Formula  System  Method  Remark  Result
an isolated pair of neutral Ta and Bi atoms  lowest electronic state found, relative to the separate atoms  scalar-relativistic CCSD(T)  not checked against measurements; lacks spin-orbit coupling, which matters here  pair interaction energy at an interatomic distance of 1.2 Å 151.0 eV; pair interaction energy at an interatomic distance of 1.3 Å 100.5 eV; pair interaction energy at an interatomic distance of 1.4 Å 66.73 eV; pair interaction energy at an interatomic distance of 1.5 Å 44.37 eV; pair interaction energy at an interatomic distance of 1.6 Å 29.43 eV; pair interaction energy at an interatomic distance of 1.8 Å 11.72 eV
single gas-phase pair of neutral O and Co atoms  lowest-energy state found, with respect to the isolated atoms  scalar-relativistic CCSD(T)  not checked against measurements  pair interaction energy at an interatomic distance of 0.125 Å 10452.2 eV; pair interaction energy at an interatomic distance of 0.15 Å 7561.0 eV; pair interaction energy at an interatomic distance of 0.2 Å 4286.1 eV; pair interaction energy at an interatomic distance of 0.25 Å 2647.7 eV; pair interaction energy at an interatomic distance of 0.3 Å 1756.9 eV; pair interaction energy at an interatomic distance of 0.35 Å 1225.4 eV
an isolated pair of neutral Be and I atoms  lowest electronic state found, relative to the separate atoms  scalar-relativistic LDA  not checked against measurements  pair interaction energy at an interatomic distance of 1.6 Å 0.937 eV; pair interaction energy at an interatomic distance of 1.8 Å -2.050 eV; pair interaction energy at an interatomic distance of 2 Å -3.151 eV
single gas-phase pair of neutral Cr and Ir atoms  lowest-energy state found, with respect to the isolated atoms  scalar-relativistic CCSD(T)  not checked against measurements; lacks spin-orbit coupling, which matters here  pair interaction energy at an interatomic distance of 1.6 Å 2.097 eV; pair interaction energy at an interatomic distance of 1.8 Å -1.395 eV
single gas-phase pair of neutral Ti and Cr atoms  lowest-energy state found, with respect to the isolated atoms  scalar-relativistic Hartree-Fock  not checked against measurements  pair interaction energy at an interatomic distance of 1.1 Å 41.11 eV; pair interaction energy at an interatomic distance of 1.2 Å 27.25 eV; pair interaction energy at an interatomic distance of 1.3 Å 18.78 eV; pair interaction energy at an interatomic distance of 1.4 Å 13.34 eV; pair interaction energy at an interatomic distance of 1.5 Å 9.784 eV; pair interaction energy at an interatomic distance of 1.6 Å 7.310 eV
an isolated pair of neutral Ge and Lu atoms  lowest electronic state found, relative to the separate atoms  scalar-relativistic PBE0  not checked against measurements  pair interaction energy at an interatomic distance of 2.4 Å -2.194 eV
single gas-phase pair of neutral Y and Xe atoms  lowest-energy state found, with respect to the isolated atoms  scalar-relativistic Hartree-Fock  not checked against measurements  pair interaction energy at an interatomic distance of 2.4 Å 3.459 eV; pair interaction energy at an interatomic distance of 2.6 Å 1.998 eV; pair interaction energy at an interatomic distance of 2.8 Å 1.217 eV; pair interaction energy at an interatomic distance of 3 Å 0.794 eV; pair interaction energy at an interatomic distance of 3.25 Å 0.507 eV; pair interaction energy at an interatomic distance of 3.5 Å 0.342 eV
single gas-phase pair of neutral Ag and Re atoms  lowest-energy state found, with respect to the isolated atoms  scalar-relativistic CCSD(T)  not checked against measurements; lacks spin-orbit coupling, which matters here  pair interaction energy at an interatomic distance of 1.1 Å 161.7 eV; pair interaction energy at an interatomic distance of 1.2 Å 103.2 eV; pair interaction energy at an interatomic distance of 1.3 Å 66.81 eV; pair interaction energy at an interatomic distance of 1.4 Å 43.92 eV; pair interaction energy at an interatomic distance of 1.5 Å 29.08 eV; pair interaction energy at an interatomic distance of 1.6 Å 19.25 eV
single gas-phase pair of neutral Ru and Ba atoms  lowest-energy state found, with respect to the isolated atoms  scalar-relativistic MP2  not checked against measurements  pair interaction energy at an interatomic distance of 0.9 Å 423.6 eV; pair interaction energy at an interatomic distance of 1 Å 265.0 eV; pair interaction energy at an interatomic distance of 1.1 Å 165.1 eV; pair interaction energy at an interatomic distance of 1.2 Å 102.0 eV; pair interaction energy at an interatomic distance of 1.3 Å 62.14 eV; pair interaction energy at an interatomic distance of 1.4 Å 36.90 eV
single gas-phase pair of neutral F and Rb atoms  lowest-energy state found, with respect to the isolated atoms  scalar-relativistic CCSD(T)  not checked against measurements  pair interaction energy at an interatomic distance of 0.45 Å 938.6 eV; pair interaction energy at an interatomic distance of 0.5 Å 700.3 eV; pair interaction energy at an interatomic distance of 0.6 Å 409.5 eV; pair interaction energy at an interatomic distance of 0.7 Å 240.5 eV; pair interaction energy at an interatomic distance of 0.8 Å 140.4 eV; pair interaction energy at an interatomic distance of 0.9 Å 82.98 eV
single gas-phase pair of neutral Cs and Hf atoms  lowest-energy state found, with respect to the isolated atoms  scalar-relativistic Hartree-Fock  not checked against measurements  pair interaction energy at an interatomic distance of 0.9 Å 491.7 eV; pair interaction energy at an interatomic distance of 1 Å 321.4 eV; pair interaction energy at an interatomic distance of 1.1 Å 215.0 eV
single gas-phase pair of neutral Hf and Pb atoms  lowest-energy state found, with respect to the isolated atoms  scalar-relativistic LDA  not checked against measurements; lacks spin-orbit coupling, which matters here  pair interaction energy at an interatomic distance of 2 Å 1.732 eV; pair interaction energy at an interatomic distance of 2.2 Å -1.565 eV; pair interaction energy at an interatomic distance of 2.4 Å -2.833 eV
an isolated pair of neutral Zn and Ga atoms  lowest electronic state found, relative to the separate atoms  scalar-relativistic Hartree-Fock  not checked against measurements  pair interaction energy at an interatomic distance of 0.6 Å 810.4 eV; pair interaction energy at an interatomic distance of 0.7 Å 470.2 eV; pair interaction energy at an interatomic distance of 0.8 Å 282.6 eV; pair interaction energy at an interatomic distance of 0.9 Å 172.8 eV; pair interaction energy at an interatomic distance of 1 Å 102.4 eV; pair interaction energy at an interatomic distance of 1.1 Å 62.73 eV
single gas-phase pair of neutral C and Ni atoms  lowest-energy state found, with respect to the isolated atoms  scalar-relativistic r2SCAN  not checked against measurements  pair interaction energy at an interatomic distance of 0.8 Å 50.40 eV; pair interaction energy at an interatomic distance of 0.9 Å 27.26 eV; pair interaction energy at an interatomic distance of 1 Å 14.08 eV; pair interaction energy at an interatomic distance of 1.1 Å 6.182 eV; pair interaction energy at an interatomic distance of 1.2 Å 1.370 eV; pair interaction energy at an interatomic distance of 1.3 Å -1.528 eV
single gas-phase pair of neutral Be and Te atoms  lowest-energy state found, with respect to the isolated atoms  scalar-relativistic Hartree-Fock  not checked against measurements  pair interaction energy at an interatomic distance of 0.4 Å 855.4 eV; pair interaction energy at an interatomic distance of 0.45 Å 638.5 eV; pair interaction energy at an interatomic distance of 0.5 Å 485.9 eV; pair interaction energy at an interatomic distance of 0.6 Å 286.7 eV; pair interaction energy at an interatomic distance of 0.7 Å 172.6 eV; pair interaction energy at an interatomic distance of 0.8 Å 107.7 eV
single gas-phase pair of neutral H and Na atoms  lowest-energy state found, with respect to the isolated atoms  scalar-relativistic CCSD(T)  not checked against measurements  pair interaction energy at an interatomic distance of 0.6 Å 20.86 eV; pair interaction energy at an interatomic distance of 0.7 Å 14.17 eV; pair interaction energy at an interatomic distance of 0.8 Å 9.749 eV; pair interaction energy at an interatomic distance of 0.9 Å 6.479 eV; pair interaction energy at an interatomic distance of 1 Å 3.995 eV; pair interaction energy at an interatomic distance of 1.1 Å 2.128 eV
an isolated pair of neutral In and Cs atoms  lowest electronic state found, relative to the separate atoms  scalar-relativistic PBE0  not checked against measurements  pair interaction energy at an interatomic distance of 2.4 Å 1.917 eV; pair interaction energy at an interatomic distance of 2.6 Å 0.697 eV; pair interaction energy at an interatomic distance of 2.8 Å 0.053 eV; pair interaction energy at an interatomic distance of 3 Å -0.258 eV
single gas-phase pair of neutral Br and Os atoms  lowest-energy state found, with respect to the isolated atoms  scalar-relativistic LDA  not checked against measurements  pair interaction energy at an interatomic distance of 0.35 Å 9050.9 eV; pair interaction energy at an interatomic distance of 0.4 Å 6201.7 eV; pair interaction energy at an interatomic distance of 0.45 Å 4374.6 eV; pair interaction energy at an interatomic distance of 0.5 Å 3122.3 eV; pair interaction energy at an interatomic distance of 0.6 Å 1631.1 eV; pair interaction energy at an interatomic distance of 0.7 Å 915.6 eV
single gas-phase pair of neutral Ru and Re atoms  lowest-energy state found, with respect to the isolated atoms  scalar-relativistic LDA  not checked against measurements; lacks spin-orbit coupling, which matters here  pair interaction energy at an interatomic distance of 1.1 Å 131.6 eV; pair interaction energy at an interatomic distance of 1.2 Å 76.19 eV; pair interaction energy at an interatomic distance of 1.3 Å 42.26 eV; pair interaction energy at an interatomic distance of 1.4 Å 21.55 eV; pair interaction energy at an interatomic distance of 1.5 Å 9.066 eV; pair interaction energy at an interatomic distance of 1.6 Å 1.722 eV
single gas-phase pair of neutral Cr and As atoms  lowest-energy state found, with respect to the isolated atoms  scalar-relativistic r2SCAN  not checked against measurements  pair interaction energy at an interatomic distance of 2 Å -1.418 eV; pair interaction energy at an interatomic distance of 2.2 Å -1.974 eV
single gas-phase pair of neutral He and Cl atoms  lowest-energy state found, with respect to the isolated atoms  scalar-relativistic r2SCAN  not checked against measurements  pair interaction energy at an interatomic distance of 0.05 Å 7008.6 eV; pair interaction energy at an interatomic distance of 0.07 Å 4487.8 eV; pair interaction energy at an interatomic distance of 0.1 Å 2682.8 eV; pair interaction energy at an interatomic distance of 0.125 Å 1892.9 eV; pair interaction energy at an interatomic distance of 0.15 Å 1403.0 eV; pair interaction energy at an interatomic distance of 0.2 Å 858.5 eV
single gas-phase pair of neutral Co and Se atoms  lowest-energy state found, with respect to the isolated atoms  scalar-relativistic CCSD(T)  not checked against measurements  pair interaction energy at an interatomic distance of 1.4 Å 12.68 eV; pair interaction energy at an interatomic distance of 1.5 Å 6.494 eV; pair interaction energy at an interatomic distance of 1.6 Å 2.542 eV
an isolated pair of neutral As and Pt atoms  lowest electronic state found, relative to the separate atoms  scalar-relativistic CCSD(T)  not checked against measurements; lacks spin-orbit coupling, which matters here  pair interaction energy at an interatomic distance of 1.1 Å 127.8 eV; pair interaction energy at an interatomic distance of 1.2 Å 78.58 eV; pair interaction energy at an interatomic distance of 1.3 Å 47.50 eV; pair interaction energy at an interatomic distance of 1.4 Å 27.91 eV; pair interaction energy at an interatomic distance of 1.5 Å 15.49 eV; pair interaction energy at an interatomic distance of 1.6 Å 7.617 eV
an isolated pair of neutral Rb and Ag atoms  lowest electronic state found, relative to the separate atoms  scalar-relativistic Hartree-Fock  not checked against measurements  pair interaction energy at an interatomic distance of 1.3 Å 56.57 eV; pair interaction energy at an interatomic distance of 1.4 Å 38.34 eV; pair interaction energy at an interatomic distance of 1.5 Å 26.28 eV; pair interaction energy at an interatomic distance of 1.6 Å 18.21 eV; pair interaction energy at an interatomic distance of 1.8 Å 9.032 eV; pair interaction energy at an interatomic distance of 2 Å 4.656 eV